Calculated properties

(V_O + F) near the interface of amorphous SiO2 with overlying orthorhombic HfO2(100), at a depth of 0.3 Å in orthorhombic HfO2, measured from interface 1; HSE (remark: one site in one model; shallow levels aren't counted); stable charge across the gap of orthorhombic HfO2: 1 e